First-principles data

| crystal | symmetry | system | method | remark | result |
|---|---|---|---|---|---|
| clean Ir(111) | - | surface Ir atom (bonded to 9 Ir, and to Cl of the adsorbate; 0.1 Å above the adsorbate-free surface's top heavy atom; one of 2 alike) beside intact adsorbed MoCl5, coverage 0.98 per nm² | r2SCAN ΔSCF on r2SCAN+rVV10 geometries | its lab check passed, but had no case like this; may be in another magnetic state | Ir 4f7/2 core-electron binding energy (CEBE) from EF on a scale anchored to one measured line 60.37 eV; Ir 4f7/2 BE shift from the substrate signal -0.44 eV; initial-state contribution to the Ir 4f7/2 core-level shift relative to the substrate peak -0.26 eV; core-hole screening contribution to the Ir 4f7/2 BE shift relative to the substrate signal -0.18 eV |
| amorphous SiO2 between Mo(110) electrodes with 1.8 more O per nm² | - | Si atom (bonded to 2 O at 1.64 to 1.65 Å and 4 Mo at 2.55 to 2.98 Å; 2.0 Å into the amorphous SiO2 from the electrode's outer plane) in a stack | LAK ΔSCF on r2SCAN geometries | atoms' shifts narrowly missed their lab check; one small model of the interface; the stack has a lower, rebuilt form; the shift's zero is unsure by a few tenths of an eV; the frozen core made Si's shifts 12% too large in test molecules | core-level shift (CLS) of Si 2p from its mean binding energy in amorphous SiO2 between 3 and 5.5 Å from the metal -3.22 eV |
| S replacing Si at the Σ11 (113)[1-10] STGB in fluorite-structure CoSi2 | - | most stable site, one solute atom per 0.94 nm² | r²SCAN | - | distance from the S solute to the nearest Co atom 2.15 Å; distance from the S solute to the nearest Si atom 2.17 Å; Bader charge of solute S -1.05 e; atomic volume of the S solute (Voronoi) 13.4 Å3 |
| CHC-covered Al/Rh-terminated RhAl(110) | - | 1.01 nm² cell | optB88-vdW//rev-vdW-DF2 | not checked against measurements; the surface itself rearranges; lies above a mixture of thinner and denser layers in rev-vdW-DF2 | average formation energy per adsorbate with respect to CH4 and H2 gases, 9.9 adsorbates/nm² 4.09 eV |
| substrate-free HfO2 film 8 cation layers thick, cut parallel to the (100) plane of the tetragonal P42/nmc crystal | - | indexed on a 3.6 × 3.6 × 5.2 Å cell, at -3% biaxial strain, bare | PBEsol on r2SCAN+rVV10 geometries | not checked against measurements; the film left that phase as it relaxed, and what it became depends on the search | surface excess energy per unit area, averaged over both sides and referenced to the equally strained crystal 1.171 J m-2; energy relative to the unstrained bulk monoclinic (P21/c) phase 512.1 meV per cation; magnitude of the vacuum potential step across the slab 0.00 eV |
| ZrO2 (polar orthorhombic, No. 29) doped with La and Nb on 3.12% and 3.12% of the cation sites respectively | - | stress-free, one quasi-random Zr30LaNbO64 cell | r2SCAN+rVV10 | not checked against measurements | Hill-averaged bulk modulus 202 GPa; GH 104 GPa |
| RuAl (ruthenium aluminide) | Pm-3m | step (edge ∥ [011]) on the (100) surface (Al termination), unreconstructed, one layer high, from the vicinal (2 -1 1) surface with terraces 4.2 Å wide, third lowest-energy edge termination in PBEsol at midway chemical potentials, whose least coordinated atom is Ru with 8 neighbours, with 1 fewer Al atom per period than the crystal and its terraces would have | r2SCAN+rVV10 on rescaled PBEsol geometries | this method missed its lab check; run without spin, though a magnetic state lies lower | step formation energy per period at chemical potentials midway between the elemental limits 2436 meV; ledge energy per unit length at the centre of the chemical potential window set by the pure elements 577.8 meV/Å; step formation energy per period in the Ru-rich limit (μ_Ru of pure Ru) 1735 meV; step formation energy per period in the Al-rich limit (μ_Al of pure Al) 3136 meV |
| gaseous SnH2Et2 | - | - | PBE0-D3(BJ) | - | r(Sn-H) between the central atom and the ligand 1.719 Å; r(Sn-C) between the central atom and the ligand 2.156 Å; q(Sn) of the central atom, IAO 0.82 e; net atomic charge of the central tin atom by Bader partitioning 1.46 e |
| gas-phase dissociation NbO(OMe)2⁻ → Nb(OMe)2⁻ + O | - | - | ωB97M-V//ωB97X-D3(BJ) | not checked against measurements | ΔE of dissociation at 0 K 7.44 eV |
| Ru(0001), with a full layer of H in fcc hollows | - | surface Ru atom (bonded to 3 H and 9 Ru, and to Cl of the adsorbate; 0.1 Å above the adsorbate-free surface's top heavy atom) beside reacted Cl2 (split into 2 × Cl (on Ru)), coverage 0.99 per nm² | PBEsol ΔSCF on r2SCAN+rVV10 geometries | other products may be lower | Ru 3d5/2 core-electron binding energy (CEBE) from EF on a scale anchored to one measured line 279.99 eV; Ru 3d5/2 BE shift from the substrate signal -0.01 eV |
| LuSi (lutetium monosilicide) | Cmcm | random distribution of lutetium vacancies, 6.2 per 100 lattice sites, or 12% of the Lu sites | GGA-PBEsol | - | N(EF) 0.48 states/(eV atom) |
| pair of neutral Ge and Tc atoms in vacuum | - | lowest electronic state found | scalar-relativistic r2SCAN | - | excitation energy from the lowest to the next electron configuration found at 0.35 Å 0.93 eV; excitation energy from the lowest to the next electron configuration found at 0.4 Å 0.54 eV; excitation energy from the lowest to the next electron configuration found at 0.45 Å 0.93 eV; excitation energy from the lowest to the next electron configuration found at 0.5 Å 0.81 eV; excitation energy from the lowest to the next electron configuration found at 1.2 Å 0.98 eV; excitation energy from the lowest to the next electron configuration found at 1.4 Å 0.10 eV |
| insertion WO2Cl2(g) + SiF2(g) → WO2(SiClF2)Cl(g) | - | - | r2SCAN-D4//ωB97X-D3(BJ) | the same calculation in ωB97M-V missed its lab check on transition metals' reaction enthalpies; a species has a lower, rearranged form | ΔH of reaction at 298 K -112.1 kJ mol⁻¹ |
| gaseous SnCl3(NMe2)⁺ | - | doublet, cation of: trichloro(dimethylamido)tin | ωB97X-D3(BJ) | - | zero-point energy EZP 2.301 eV |
| gas-phase dissociative electron attachment e⁻ + TiEtCl → TiCl + C2H5⁻ | - | - | r2SCAN-D4//ωB97X-D3(BJ) | not checked against measurements | thermodynamic threshold energy at 0 K 2.86 eV |
| F-doped silicon oxide (SiOF) with 7 at.% F (amorphous Si36F8O68 model) | - | reaction Si-O + HF → Si-F + H-O of one molecule with one Si-O bond, at one 1.63 Å bond picked for a low transition state, with the attacked Si bonded to 4 O, and the leaving O to 2 Si at an angle of 132° to the bond | r2SCAN+rVV10 | barely checked against measurements; the glass is a bond-switching model; probably about 0.2 eV too low, to judge by coupled cluster on molecules; the highest of 2 saddles | transition state energy ETS (referenced to the free gas and pristine glass) 0.57 eV; activation energy relative to the molecule's lowest-energy state next to the bond 1.07 eV |
| OH-terminated amorphous InGaZnO4 (6.9 OH nm⁻²) | - | N atom (bonded to 2 C and Zr; accepting an H bond from O) of intact adsorbed ZrCp(NMe2)3, coverage 0.86 per nm² | r2SCAN on r2SCAN+rVV10 geometries | one small patch, and a learned potential made the glass; the surface is metastable, as it has a lower form; at best metastable, as a reacted form is lower | Bader charge on N in the ground state -1.28 e; net Bader charge of the core-ionized nitrogen atom, core-hole charge included -1.21 e; screening electrons gained by the adsorbate with the core hole (Bader count, which overstates charge transfer) 0.16 |
| MgAg2Cd | Fm-3m | - | GGA-PBEsol | not checked against measurements | electron-phonon interaction constant lambda 0.279; λtr 0.290; logarithmically averaged phonon energy ħω_log 9.00 meV |
| bare Mo(110) | - | C atom (in C3H9Si; bonded to 3 H and Si) of the adsorbed product of the step SiMe3(NMe2) → SiMe3* + NMe2*, coverage 0.89 per nm² | RPBE ΔSCF on r2SCAN+rVV10 geometries | not checked against measurements; the product may have lower forms | C 1s BE shift from C attached to 3 H and one Si in TMSDMA vapor, after addition of the adsorbate-free substrate's work function -1.25 eV |
| amorphous Ga2O3 | - | O atom (neighbours Ga at 1.90 Å (which has 4 O), Ga at 1.93 Å (5 O), Ga at 1.93 Å (4 O)), defect-free, quenched sample 2, 1 eV broadening, energy scale calibrated to ZnO's measured peak | r2SCAN with half a core hole | not checked against measurements; a learned potential made the glass | absolute height of the 1st of 4 peaks in the oxygen K-edge absorption spectrum 1.15 Mb; oxygen K-edge photoabsorption cross section at peak 2 of 4 1.25 Mb; photoabsorption cross-section σ at the 3rd of 4 O K-edge peaks 1.02 Mb; O K-edge XAS intensity at the top of peak 4 of 4 (as a cross section) 0.42 Mb |
| clean Cu(100) | - | ordered monolayer of the phosphonic acid C18H39O3P (R-PO(OH)2 → RPO3H* + ½ H2, R = octadecyl), 3.94 molecules per nm², 1 per cell | rev-vdW-DF2 | not checked against measurements | SAM formation energy per molecule vs the unfunctionalized surface and gas-phase precursor (negative if exothermic) -3.06 eV; area-normalized reaction energy with respect to the uncoated substrate and the vapor (negative values favorable) -12.1 eV/nm²; substrate work function before coating 4.86 eV |
| gas-phase dipolar dissociation e⁻ + RuBr2(CO)4 → RuBr2(CO)3⁻ + CO⁺ + e⁻ | - | - | B2GP-PLYP-D3(BJ)//ωB97X-D3(BJ) | not checked against measurements | thermodynamic threshold energy at 0 K 12.36 eV |
| one sodium atom on an unsupported 1H-phase WSe2 monolayer with one selenium vacancy on the upper side | - | - | rev-vdW-DF2 on r2SCAN+rVV10 geometries | not checked against measurements | out-of-plane diffusion barrier across the sheet from the top side, from the landing site 6.15 eV; penetration barrier from below, relative to the landing site 5.57 eV |
| bare Rh(111) | - | surface Rh atom (bonded to 9 Rh, and to C of the adsorbate; level with the adsorbate-free surface's top heavy atom; one of 3 alike) beside reacted GaMe3 (split into CH3Ga (on Rh) and 2 × CH3 (on Rh)), coverage 1.01 per nm² | PBEsol ΔSCF on r2SCAN+rVV10 geometries | its lab check passed, but had no case like this; other products may be lower | Rh 3d5/2 core-electron binding energy (CEBE) from EF on a scale anchored to one measured line 306.96 eV; Rh 3d5/2 BE shift from the substrate signal -0.25 eV |
| free-standing wz-AlN(11-20) (bulk space group P6_3mc, thickness of 10 cation layers) | - | with 4 H2O taken up on each face per 27 Å² cell | one-shot HSE06 on r2SCAN+rVV10 orbitals and geometries | not checked against measurements | relative energy (bulk P63mc wurtzite plus free H2O at 0 K set to zero) -337.2 meV per cation |
| gas-phase reaction ZnBr2 → ZnBr + Br | - | - | optB88-vdW//PBE0-D3(BJ) | - | molar reaction enthalpy at 298 K 351.7 kJ mol⁻¹ |
| α-cristobalite SiO2(101) with 4.9 single silanols per nm² | - | band of the symmetric C-H stretch of CH2 bonded to two C (mixed with the symmetric C-H stretch of CH3 bonded to C; one mode per cell) at the reacting site after the step O-H* + Si(nPr)Cl3 → O-Si(nPr)Cl2* + HCl, 1.6 nm² cell | GGA-PBEsol | not checked against measurements; the product may have lower forms; rough, from few k-points | integrated IR absorption intensity per cell, summed over both in-plane polarisations 12 km/mol |
| Al(CH3)I2 adsorbed on Al/Sc-terminated Al3Sc(111) | - | - | rev-vdW-DF2 | - | change in zero-point vibrational energy (ZPVE) upon adsorption 0.01 eV; net Bader charge of the adsorbate -0.83 e; change in work function due to adsorption of one adsorbate per 1.16 nm² 0.08 eV; highest harmonic wavenumber of the adsorbate 3019 cm⁻¹ |
| pre-reaction complex of the gas-phase protolysis TiI4 + CH3OH → Ti(CH3O)I3 + HI | - | singlet | ωB97X-D3(BJ) | - | entropy relative to the separated reactants at 298 K and 1 bar -138.5 J/(mol K); total Hirshfeld charge of the reactant 1 fragment -0.19 e |
| clean (0001) face of Al2O3 in the alpha phase | - | surface O atom (bonded to 3 Al, and to Cl of the adsorbate; 0.1 Å below the adsorbate-free surface's top heavy atom) beside reacted Cl2 (split into Cl (on O) and Cl (on Al)), coverage 0.73 per nm² | r2SCAN on r2SCAN+rVV10 geometries | other products may be lower; less sure, as electrons probably drifted into a level that the hole pulls down | net Bader charge of the core-ionized oxygen atom, core-hole charge included -0.74 e |
| a (001) superlattice of anatase TiO2 and HfO2 | - | 2 and 2 cation planes in turn, stress-free, space group P21/m, the ideal anatase cell's axes a ≤ b, single domain at 0 K and fixed strain | DFT-LDA | the same calculation in r2SCAN+rVV10 missed its lab check | mean static dielectric constant ε0 28.5; static dielectric constant perpendicular to the layers 16.5; static dielectric tensor component εaa 41.8; b-axis static k value 26.7; static permittivity parallel to the c axis 16.8 |
| B4 zinc oxide | - | Mg–vacancy defect pair (Mg(Zn)–v(Zn)), charge 0, spin 1, about C1 symmetry, nucleus: Zn with 4 O at 1.94 to 2.01 Å, 5.31 Å from the atom with the most spin | PBEsol on HSE06 geometries | the isotropic part lacks core polarization | ⁶⁷Zn Fermi contact parameter a -7.41 MHz; axial component (A∥ − A_iso)/2 of the ⁶⁷Zn hyperfine tensor -0.91 MHz |